crystal	space group	system	theory	remark	result
Ru(0001) surface with a 1/4 ML p(2×2) oxygen adlayer in hcp hollow sites	-	C atom (bonded to 3 H and Si; one of 3 alike) of intact adsorbed trimethyl(pyrrolidino)silane, θ = 0.99 nm⁻²	r²SCAN on r²SCAN+rVV10 geometries	the hole is probably overscreened in this small cell; a charge-transfer final state, so the main line may lie higher	Bader charge of C (with the core hole, counting its charge) -1.41 e; adsorbate's gain of Bader electrons with the core hole (which overstates the charge transfer) 0.52
SiO2(101) (α-cristobalite, single SiOH: 4.9 nm⁻²)	-	C atom (in C7H15N2, which has no bond to the surface; bonded to N and 2 C; one of 2 alike) of reacted N,N'-dimethyl-2,4-pentanediimine (enamine) (turned into C7H15N2 (with H from the slab, with no bond to the surface)), θ = 0.61 nm⁻²	r²SCAN on r²SCAN+rVV10 geometries	other products may be lower	Bader charge of C (ground state) 0.45 e; Bader charge of C (with the core hole, counting its charge) -0.67 e; adsorbate's gain of Bader electrons with the core hole (which overstates the charge transfer) 0.08
CoSi2(111) without adsorbates, its outer trilayer consisting of one Co plane between two Si planes	-	C atom (bonded to H and 2 C, and to Co of the surface) of intact adsorbed hexafluoroacetylacetone (enol), θ = 0.91 nm⁻²	r²SCAN on r²SCAN+rVV10 geometries	-	Bader charge of C (ground state) -0.20 e; Bader charge of C (with the core hole, counting its charge) -1.21 e; adsorbate's gain of Bader electrons with the core hole (which overstates the charge transfer) 0.82
hydroxylated (-111) surface of monoclinic HfO2 with 2.3 terminal and 2.3 bridging OH groups per nm²	-	C atom (bonded to H, O and 2 C) of intact adsorbed AlMe2(OiPr), θ = 0.76 nm⁻²	r²SCAN on r²SCAN+rVV10 geometries	-	Bader charge of C (ground state) 0.50 e; Bader charge of C (with the core hole, counting its charge) -0.58 e; adsorbate's gain of Bader electrons with the core hole (which overstates the charge transfer) 0.15
bare TiN(100)	-	C atom (in C6H18HfN3; bonded to 3 H and N; one of 6 alike) of the adsorbed product of the step Hf(NMe2)4 → Hf(NMe2)3* + NMe2*, coverage 0.86 per nm²	r²SCAN on r²SCAN+rVV10 geometries	the program warned about the relaxation's electronic state; the product may have lower forms	Bader charge of C (ground state) 0.32 e; range of the initial-state C 1s shifts over the like atoms (highest less lowest) 0.65 eV
HfZrO4	Pc	Al on Hf's site next to C on O's site, polar orthorhombic phase, Hf and Zr in alternate (001) planes, charge +3, on the O site with 2 Hf at 2.04 to 2.13 Å and 1 Zr at 2.17 Å, atom: C with 2 O at 1.29 to 1.31 Å and 1 Al at 1.96 Å, part of the defect	r²SCAN	-	Bader charge of C (ground state) 1.04 e
bare (0001) surface of α-Al2O3	-	C atom (in C9H24HfN3; bonded to 2 H, N and C; C-N 1.49 Å, C-C 1.52 Å; one of 2 alike) of the adsorbed product of the step Hf(NEtMe)4 → Hf(NEtMe)3* + NEtMe*, θ = 0.73 nm⁻²	r²SCAN on r²SCAN+rVV10 geometries	the product may have lower forms	Bader charge of C (ground state) 0.32 e; Bader charge of C (with the core hole, counting its charge) -0.75 e; adsorbate's gain of Bader electrons with the core hole (which overstates the charge transfer) 0.13; range of the initial-state C 1s shifts over the like atoms (highest less lowest) 0.16 eV
bare Ge(100), with buckled dimers (p(2×2))	-	C atom (in C9H24HfN3; bonded to 3 H and N; one of 3 alike) of the adsorbed product of the step Hf(NEtMe)4 → Hf(NEtMe)3* + NEtMe*, coverage 0.78 per nm²	r²SCAN on r²SCAN+rVV10 geometries	the product may have lower forms	Bader charge of C (ground state) 0.28 e; Bader charge of C (with the core hole, counting its charge) -0.82 e; adsorbate's gain of Bader electrons with the core hole (which overstates the charge transfer) 0.24; range of the initial-state C 1s shifts over the like atoms (highest less lowest) 0.25 eV
clean Rh(111)	-	C atom (bonded to H, 2 C and Zr; one of 5 alike) of intact adsorbed ZrCp(NMe2)3, θ = 1.01 nm⁻²	r²SCAN on r²SCAN+rVV10 geometries	-	Bader charge of C (ground state) -0.18 e; range of the initial-state C 1s shifts over the like atoms (highest less lowest) 0.10 eV
bare hexagonal La2O3(0001)	-	C atom (in C2H6N; bonded to 3 H and N, and to La of the surface) of the adsorbed product of the step SiMe3(NMe2) → SiMe3* + NMe2*, coverage 0.83 per nm²	r²SCAN on r²SCAN+rVV10 geometries	the product may have lower forms	Bader charge of C (ground state) 0.37 e
bare NiSi(010), in the setting Pnma, whose b is the shortest axis	-	C atom (in C3H5O; bonded to 2 H and 2 C) of reacted EtCOOH (split into C3H5O (on Ni and Si) and OH (on Si)), coverage 0.89 per nm²	r²SCAN on r²SCAN+rVV10 geometries	the thin slab distorts; the surface is metastable, as it has a lower form; other products may be lower	Bader charge of C (ground state) 0.08 e; Bader charge of C (with the core hole, counting its charge) -1.06 e; adsorbate's gain of Bader electrons with the core hole (which overstates the charge transfer) 0.57
bare Si(100) slab with p(2×2) dimer buckling	-	C atom (in CH3Cl2Si; bonded to 3 H and Si) of reacted SiMeCl3 (split into CH3Cl2Si (on Si) and Cl (on Si)), θ = 0.85 nm⁻²	r²SCAN on r²SCAN+rVV10 geometries	other products may be lower	Bader charge of C (ground state) -0.73 e; Bader charge of C (with the core hole, counting its charge) -1.41 e; adsorbate's gain of Bader electrons with the core hole (which overstates the charge transfer) 0.43